Computed values

Crystal; Space group; Method; Result
CaAg2Ga3; P6/mmm; r2SCAN; "unscreened intraband plasma energy 6.33 eV; energy of the lowest plasmon mode 12.21 eV; plasmonic figure of merit −ε′/ε″ at 633 nm 0.89; solar absorptance of an opaque sample 30 %; visible light transmittance of a 10 nm film 34 %; energy width ΔE of the hyperbolic window 0.00 eV"
Y4GaGe3; Pmm2; r2SCAN; "unscreened intraband plasma energy 3.48 eV; smallest eigenvalue of the unscreened plasma frequency tensor 1.89 eV; energy of the lowest plasmon mode 14.56 eV; solar absorptance of an opaque sample 53 %; visible light transmittance of a 10 nm film 31 %; energy width ΔE of the hyperbolic window 0.00 eV"
Ba2Pt3CuSn4; P-4m2; r2SCAN; "unscreened intraband plasma energy 4.20 eV; smallest eigenvalue of the unscreened plasma frequency tensor 3.33 eV; energy of the lowest plasmon mode 11.73 eV; plasmonic figure of merit −ε′/ε″ at 633 nm 0.52; solar absorptance of an opaque sample 40 %; visible light transmittance of a 10 nm film 35 %"
WFe4Pt; F-43m; r2SCAN; "unscreened intraband plasma energy 3.59 eV; energy of the lowest plasmon mode 17.15 eV; solar absorptance of an opaque sample 38 %; visible light transmittance of a 10 nm film 15 %; average interband ε₂ between 800 and 2500 nm 53"
Pd3Sb; Pmmn; r2SCAN; "unscreened intraband plasma energy 5.34 eV; smallest eigenvalue of the unscreened plasma frequency tensor 4.14 eV; plasmonic figure of merit −ε′/ε″ at 633 nm 0.23; solar absorptance of an opaque sample 38 %; visible light transmittance of a 10 nm film 31 %; energy width ΔE of the hyperbolic window 0.00 eV"
CaAg; Pm-3m; r2SCAN; "unscreened intraband plasma energy 6.57 eV; energy of the lowest plasmon mode 10.16 eV; plasmonic figure of merit −ε′/ε″ at 633 nm 1.1; solar absorptance of an opaque sample 29 %; visible light transmittance of a 10 nm film 51 %; average interband ε₂ between 800 and 2500 nm 3.4"
Ba2In2Sn5; P4/mmm; r2SCAN; "unscreened intraband plasma energy 5.21 eV; smallest eigenvalue of the unscreened plasma frequency tensor 4.04 eV; energy of the lowest plasmon mode 11.33 eV; plasmonic figure of merit −ε′/ε″ at 633 nm 0.82; solar absorptance of an opaque sample 29 %; visible light transmittance of a 10 nm film 24 %"
Sc4TiAl3; P4/mmm; r2SCAN; "unscreened intraband plasma energy 2.78 eV; energy of the lowest plasmon mode 14.22 eV; plasmonic figure of merit −ε′/ε″ at 633 nm 0.05; solar absorptance of an opaque sample 46 %; visible light transmittance of a 10 nm film 23 %; energy width ΔE of the hyperbolic window 0.00 eV"
Sc3AuN; Imma; r2SCAN; "unscreened intraband plasma energy 2.82 eV; smallest eigenvalue of the unscreened plasma frequency tensor 2.65 eV; energy of the lowest plasmon mode 13.09 eV; solar absorptance of an opaque sample 57 %; visible light transmittance of a 10 nm film 36 %; energy width ΔE of the hyperbolic window 0.00 eV"
BaZnInSn2; I-4m2; r2SCAN; "unscreened intraband plasma energy 4.09 eV; smallest eigenvalue of the unscreened plasma frequency tensor 1.93 eV; energy of the lowest plasmon mode 11.15 eV; plasmonic figure of merit −ε′/ε″ at 633 nm 0.04; solar absorptance of an opaque sample 39 %; visible light transmittance of a 10 nm film 17 %"
PuRhHg; Cmcm; r2SCAN; "unscreened intraband plasma energy 1.88 eV; smallest eigenvalue of the unscreened plasma frequency tensor 1.59 eV; energy of the lowest plasmon mode 12.11 eV; plasmonic figure of merit −ε′/ε″ at 633 nm 0.04; solar absorptance of an opaque sample 41 %; visible light transmittance of a 10 nm film 22 %"
Ca2Pd5Au2In; P4/mbm; r2SCAN; "unscreened intraband plasma energy 3.55 eV; smallest eigenvalue of the unscreened plasma frequency tensor 2.67 eV; energy of the lowest plasmon mode 7.42 eV; plasmonic figure of merit −ε′/ε″ at 633 nm 0.13; solar absorptance of an opaque sample 42 %; visible light transmittance of a 10 nm film 30 %"